Calculated properties

DFT-PBEsol run on CuAl (Pm-3m) finished: density of states within about 0.2 eV of the Fermi level = 0.322 states/eV per atom, mean Fermi velocity = 8.490 10⁵ m/s, energy relative to the Cmcm structure = 30.71 meV/atom
MACE-MPA-0 (machine-learned potential) run on Sc4AsTe2Se (I4/mmm) finished: elastic constant C44 = 21.84 GPa, Poisson's ratio (Hill average) = 0.276, longitudinal speed of sound in a polycrystal = 4.611 km/s, transverse speed of sound in a polycrystal = 2.565 km/s, elastic Debye temperature = 297.6 K
PET-MAD-S 1.6 (machine-learned potential) run on Nb2Pb (I4/mmm) finished: lowest optical phonon at the zone centre (negative if imaginary) = 121.1 cm⁻¹
DFT-PBEsol run on Mg2Cd5STe6 (Cm), uniaxial strain ε = -1% along [010] finished: hole mass (harmonic mean over directions) = 0.401 m_e, energy relative to the unstrained cell = 0.451 meV/atom, uniaxial stress, positive in tension = -0.406 GPa
DFT-r2SCAN run on CaB2Te4 (I4/m) finished: formation energy = -0.25 eV/atom
DFT (LDA) run on Ni3Ag2In (C2) finished: volume = 13.6 Å³/atom
DFT (LDA) run on beta-lead(II) oxide, P = 4 GPa (remark: doubtful) finished: hole mass (harmonic mean over directions) = 1.826 m_e
DFT-HSE06 run on Sn2C3Si3 (Amm2) finished: computed band gap = 0.00 eV
mBEEF run on D022 NbAl3 (I4/mmm) finished: formation energy = -0.47 eV/atom
PBEsol+D3(BJ) run on ordered Mg0.5Zn0.5Se (P-6m2), uniaxial strain ε = +3% along [0001] finished: energy relative to the unstrained cell = 4.319 meV/atom, uniaxial stress, positive in tension = 1.976 GPa
DFT-r2SCAN run on zinc blende cadmium sulfide, +0.75% shear, axes [110] and [001] finished: hole mass (harmonic mean over directions) = 0.351 m_e, energy relative to the unstrained cell = 0.116 meV/atom, shear stress = 0.194 GPa [experiment: unstrained CdS (P63mc): hole mass 0.8 m_e (density-of-states)]
SevenNet-l3i5 (machine-learned potential) run on CrMo2C2 (R-3m) finished: lowest optical phonon at the zone centre (negative if imaginary) = 114.3 cm⁻¹
PET-OMAD-S (machine-learned potential) run on Ti4AuHgC2 (P-6m2) finished: elastic constant C44 = 50.84 GPa, Poisson's ratio (Hill average) = 0.298, longitudinal speed of sound in a polycrystal = 5.081 km/s, transverse speed of sound in a polycrystal = 2.723 km/s, elastic Debye temperature = 376.7 K
DFT-r2SCAN run on Cd2Pb2SeTe3 (Amm2) finished: density = 5.801 g/cm³, mean distance to the nearest neighbour = 2.847 Å, lattice constant a = 4.820 Å, lattice constant b = 9.311 Å, lattice constant c = 14.04 Å, mean distance from the Pb site to its 4 nearest neighbours = 3.094 Å
DFT-PBEsol run on FeCo2Ga (Fm-3m), +1.6% biaxial strain in the (001) plane finished: density of states within about 0.2 eV of the Fermi level = 0.300 states/eV per atom, mean Fermi velocity = 5.677 10⁵ m/s, spin polarisation near the Fermi level = 45.68 %, largest spin moment on one atom = 2.731 μB, energy relative to the unstrained cell = 4.000 meV/atom, mean in-plane stress, positive in tension = 3.781 GPa
DFT (LDA) run on C10H10Au2Cl2N2S2 (P-1) (remark: doubtful) finished: electron effective mass = 4.63 m_e
MACE-MPA-0 (machine-learned potential) run on ZrPt5Ag2 (I4/mmm) finished: shear modulus (Hill average) = 59.40 GPa, Young's modulus (Hill average) = 157.9 GPa, elastic constant C11 = 215.6 GPa, elastic constant C12 = 137.4 GPa, elastic constant C13 = 122.8 GPa, elastic constant C33 = 196.3 GPa
rev-vdW-DF2 run on β-krypton difluoride, P = 3 GPa finished: volume = 17.6 Å³/atom
DFT-PBEsol run on Ba3MgTa2Se9 (P-3m1) finished: lowest optical phonon at the zone centre (negative if imaginary) = -68.49 cm⁻¹
HSE12s run on C10H7N3 (P-1), biaxial ε∥ = -1.2%, (010) plane finished: computed smallest direct gap = 3.041 eV
CHGNet 0.3.0 (machine-learned potential) run on Ba2CaMnO6 (Fm-3m) finished: bulk modulus = 96 GPa
EAM (force field) run on AuCu5 (P-62m) finished: elastic constant C44 = 19.16 GPa, Poisson's ratio (Hill average) = 0.396, longitudinal speed of sound in a polycrystal = 3.600 km/s, transverse speed of sound in a polycrystal = 1.492 km/s, elastic Debye temperature = 215.0 K
HSE06+D3(BJ) run on C10H8Br2Cl2N2Pd (P-1), P = 1 GPa finished: computed band gap = 4.00 eV
MS1 run on CoAg3C6N6 (P-31m) (remark: doubtful: it includes the strain energy of another functional's geometry) finished: formation energy = 0.37 eV/atom